We ran DFT-PBE on ordered WS₁.₂₅Se₀.₇₅ (Cm) (Cm order with 40% unlike pairs) (remark: doubtful: it includes the strain energy of another functional's geometry) and found that its energy measured from that of the Cm ordering with an unlike-pair fraction of 50% is 3.428 meV per atom.

We ran PET-OMAD-S (machine-learned potential) on InGa₂N₃ (Cm) (Cm order with 44% unlike pairs) and found that its energy measured from that of the Cm ordering with an unlike-pair fraction of 50% is 19.58 meV per atom.

When ordered Sn₀.₁₈₇₅Si₀.₃₁₂₅Ge₀.₅ (Cm) (Cm order with 29% unlike pairs) is calculated with PET-OMat-S (machine-learned potential), the energy measured from that of the Cm ordering with an unlike-pair fraction of 50% is 7.630 meV per atom.

We ran rigid-ion Morse (force field) on MgZn₂O₃ (Cm) (Cm order with 39% unlike pairs) and found that its energy measured from that of the Cm ordering with an unlike-pair fraction of 50% is 0.498 meV per atom.